HSE06 on r2SCAN+rVV10 geometries predicts that w-GaN:Y with Y at 16.7% of cation sites (film orientation (0001), +3% biaxial strain, single quasi-random Ga$_{40}$Y$_{8}$N$_{48}$ supercell, lowest unconstrained path located for switching 48 formula units) has a computed VBM–CBM gap (at the transition state) of 2.52 eV.